{"compound": "LaMgSn", "space_group": "Pnma", "method": "r2SCAN meta-GGA", "volume [Å³/atom]": 28}
{"compound": "Ba3Fe2IrO9", "space_group": "R3m", "method": "r2SCAN meta-GGA", "volume [Å³/atom]": 14}
{"compound": "monoclinic CrVO3(OH)", "space_group": "Pm, monoclinic", "method": "r2SCAN+U+rVV10", "density [g/cm³]": 4.55}
{"compound": "cubic LiTiReAs", "space_group": "F-43m, cubic", "method": "r2SCAN meta-GGA", "energy of formation [eV/atom]": -0.2}